Sn2PbCdSe4 (space group #65) | HSE06 hybrid DFT | theoretical electronic band gap 0.00 eV
Pt5O8 (space group #216) | r2SCAN+rVV10 | theoretical electronic band gap 0.23 eV
CrSi2 (space group #70), [010], [100] shear strain component = +2.25% | mBJ (remark: doubtful) | theoretical electronic band gap 0.20 eV; vs experimental value: unstrained CrSi2 (C40, P6222): band gap = 0.35 eV (single crystal)
GeH4 (space group #19) | rev-vdW-DF2 | theoretical electronic band gap 5.61 eV